{"compound": "PdFe8Pt", "space_group": "Cmmm", "method": "HLE17", "DOS near E_F (about ±0.2 eV) [states/eV per atom]": 0.646, "spin polarization P close to the Fermi level [%]": -63.93, "maximum atom-resolved spin moment [μ_B]": 2.857}
{"compound": "Cu2GeS3", "space_group": "Imm2", "system": "+4.5% biaxial strain in the (100) plane, other dimensions held", "method": "WC", "DOS near E_F (about ±0.2 eV) [states/eV per atom]": 0.101}
{"compound": "RuIr", "space_group": "P-3m1", "system": "-2% biaxial strain in the (0001) plane", "method": "SCAN", "remark": "doubtful: the average over energy may be far from the value at the Fermi level itself, and can even change the other way", "DOS near E_F (about ±0.2 eV) [states/eV per atom]": 0.791}
{"compound": "AuPTe", "space_group": "Cm, No. 8", "method": "GGA-PBEsol", "remark": "doubtful: the k-mesh, or the interpolation on it, may be too coarse", "DOS near E_F (about ±0.2 eV) [states/eV per atom]": 0.308}
{"compound": "SnCd3S3Se", "space_group": "P4/mmm, No. 123", "system": "at the lattice parameters of Cd3ZnS3Se", "method": "SOGGA", "DOS near E_F (about ±0.2 eV) [states/eV per atom]": 0.161}
{"compound": "EuIr2Sb2", "space_group": "I4/mmm", "method": "PBEsol+SOC", "DOS near E_F (about ±0.2 eV) [states/eV per atom]": 0.796, "maximum atom-resolved spin moment [μ_B]": 6.549, "maximum absolute local orbital moment [μ_B]": 0.247}
{"compound": "Rh2CoFe5", "space_group": "I4/mmm, No. 139", "method": "r²SCAN", "DOS near E_F (about ±0.2 eV) [states/eV per atom]": 0.270, "spin polarization P close to the Fermi level [%]": -8.04, "maximum atom-resolved spin moment [μ_B]": 3.203}
{"compound": "TbTe", "space_group": "Fm-3m, No. 225", "system": "+2% equibiaxial strain in (110)", "method": "GGA-PBEsol", "remark": "doubtful: the cells may be in different spin or electronic states, so their differences needn't come from the stated change", "DOS near E_F (about ±0.2 eV) [states/eV per atom]": 3.973, "⟨v_F⟩ [10⁵ m/s]": 0.795, "spin polarization P close to the Fermi level [%]": -89.90, "maximum atom-resolved spin moment [μ_B]": 5.498, "energy relative to the unstrained structure [meV/atom]": -2.766}
{"compound": "HfCoGa2", "space_group": "Cmcm", "method": "HSE", "DOS near E_F (about ±0.2 eV) [states/eV per atom]": 0.331}
{"compound": "PtRh2Mg6", "space_group": "P-3m1, No. 164", "method": "HSE", "DOS near E_F (about ±0.2 eV) [states/eV per atom]": 0.180}
{"compound": "Ta2TiMoSi4", "space_group": "Pmm2", "method": "HSE", "DOS near E_F (about ±0.2 eV) [states/eV per atom]": 0.305}
{"compound": "Co3Ge", "space_group": "Pm-3m, No. 221", "method": "LDA", "DOS near E_F (about ±0.2 eV) [states/eV per atom]": 1.561, "⟨v_F⟩ [10⁵ m/s]": 1.755, "spin polarization P close to the Fermi level [%]": -33.83, "maximum atom-resolved spin moment [μ_B]": 0.355}
{"compound": "Y2RuZnC", "space_group": "P4/mmm", "system": "-1% biaxial strain in the (100) plane", "method": "HSE", "DOS near E_F (about ±0.2 eV) [states/eV per atom]": 0.228, "energy relative to the unstrained structure [meV/atom]": 4.321, "⟨σ_∥⟩ (tension positive) [GPa]": -3.768}
{"compound": "CrMn2Te6", "space_group": "C2/m, No. 12", "method": "mBEEF", "DOS near E_F (about ±0.2 eV) [states/eV per atom]": 0.339, "spin polarization P close to the Fermi level [%]": 47.72, "maximum atom-resolved spin moment [μ_B]": 3.556}
{"compound": "ZrSeTe", "space_group": "P3m1, No. 156", "system": "-1.2% equibiaxial strain in (0001)", "method": "rev-vdW-DF2", "DOS near E_F (about ±0.2 eV) [states/eV per atom]": 0.293, "energy relative to the unstrained structure [meV/atom]": 2.890, "⟨σ_∥⟩ (tension positive) [GPa]": -1.295}
{"compound": "CoNiRu6", "space_group": "Cmmm", "system": "on the lattice of CoNiCu6", "method": "GGA-PBEsol", "DOS near E_F (about ±0.2 eV) [states/eV per atom]": 1.537, "spin polarization P close to the Fermi level [%]": -8.87, "maximum atom-resolved spin moment [μ_B]": 1.291}
{"compound": "MoWNbSe6", "space_group": "P3m1, No. 156", "method": "HSE", "DOS near E_F (about ±0.2 eV) [states/eV per atom]": 0.201}
{"compound": "Cu2Ba2AsSbF2", "space_group": "P4mm, No. 99", "system": "-2.4% equibiaxial strain in (001)", "method": "HSE", "DOS near E_F (about ±0.2 eV) [states/eV per atom]": 0.244}
{"compound": "Ir6MoTa", "space_group": "P-6m2, No. 187", "method": "GGA-PBEsol", "DOS near E_F (about ±0.2 eV) [states/eV per atom]": 0.471}
{"compound": "ZrV2C", "space_group": "Cmcm", "system": "+2.4% biaxial strain in the (010) plane", "method": "LDA", "DOS near E_F (about ±0.2 eV) [states/eV per atom]": 0.821}
{"compound": "CmO2", "space_group": "Fm-3m", "method": "rMS-RPBEl", "remark": "doubtful", "DOS near E_F (about ±0.2 eV) [states/eV per atom]": 0.677, "⟨v_F⟩ [10⁵ m/s]": 1.938, "spin polarization P close to the Fermi level [%]": 100}
{"compound": "HgSn2PbS4", "space_group": "Cmmm, No. 65", "method": "HSE", "DOS near E_F (about ±0.2 eV) [states/eV per atom]": 0.071}
{"compound": "HgTiS2", "space_group": "R-3m, No. 166", "method": "vdW-DF-cx", "remark": "doubtful: it relaxed to a cell whose proportions differ from the given one's by over 8%", "DOS near E_F (about ±0.2 eV) [states/eV per atom]": 0.225, "⟨v_F⟩ [10⁵ m/s]": 3.188}
{"compound": "Co8W", "space_group": "I4/mmm, No. 139", "method": "LDA", "DOS near E_F (about ±0.2 eV) [states/eV per atom]": 1.372, "spin polarization P close to the Fermi level [%]": -50.84, "maximum atom-resolved spin moment [μ_B]": 1.214}